Simulation summary

According to DFT-PBE, the (001) face of rock-salt indium(III) nitride (thickness t = 16.3 Å) (remark: doubtful: it includes the strain energy of another functional's geometry) has a surface energy σ of 0.66 J/m2.